Computed values

Task: estimate the HSEsol result for ordered Mg₀.₅Cd₀.₅O (Pmmn).
Answer: calculated band-gap energy 2.41 eV

Q: What does TASK give for ordered Ga₀.₅Al₀.₅N (R3m) (biaxially strained by +3.6% in the (0001) plane)?
A: The calculated band-gap energy is 3.32 eV.

Q: What does HISS give for Sc2Pd2Zn (C2/m)?
A: The calculated band-gap energy is 0.00 eV.

Task: estimate the DFT-LDA result for Al₆P₂As₃Sb (P4̄m2).
Answer: calculated band-gap energy 0.96 eV